reconstructed adsorbate-free β-Si3N4(0001), one impact of a neutral 25 eV N atom, along the surface normal, targeted 0.1 Å off the highest Si atom, path 0.10 Å from Si (0.6 Å below the top) and 1.66 Å from N (at the top), 0 K slab, depth zero at the host's highest atom, positive downward
functional: r2SCAN molecular dynamics
remark: one trajectory, not a mean
kinetic energy of the projectile (at 0.5 fs): 25.03 eV
kinetic energy of the projectile (at 3.9 fs): 25.02 eV
kinetic energy of the projectile (at 7.3 fs): 24.82 eV
kinetic energy of the projectile (at 10.7 fs): 23.86 eV
kinetic energy of the projectile (at 14.2 fs): 3.87 eV
kinetic energy of the projectile (at 17.6 fs): 3.03 eV

H-terminated Si(111) with 7.8 H per nm² replaced by F, one impact of a neutral 50 eV Ar atom, 0° incidence, line of flight 1.72 Å from F located 1.6 Å above the top and 1.72 Å from Si located at the top, surface temperature 0 K, depths relative to the host's highest atom, below positive
functional: r2SCAN molecular dynamics
remark: one trajectory, not a mean
kinetic energy of the projectile (at 0.8 fs): 50.02 eV
kinetic energy of the projectile (at 5 fs): 49.93 eV
kinetic energy of the projectile (at 9.2 fs): 49.24 eV
kinetic energy of the projectile (at 13.4 fs): 47.09 eV
kinetic energy of the projectile (at 17.7 fs): 44.44 eV
kinetic energy of the projectile (at 22.1 fs): 40.41 eV